| Crystal | System | Method | Remark | ΔE$_{f}$(min) + ΔE$_{m}$(long-range) for charge state +2 [eV] |
|---|---|---|---|---|
| an O vacancy in amorphous Ga-Zn oxide (Ga:Zn = 1:1) | 162-atom sample no. 8, Fermi level at the conduction band minimum, against ½O2 | DD-PBE0 | a learned potential made the glass; not checked against measurements | 6.15 |